DFT results

1. YNbGa (P4/nmm, no. 129): DFT (r2SCAN) product of resistivity and electron mean free path along the c direction 77.63 10⁻¹⁶ Ω m²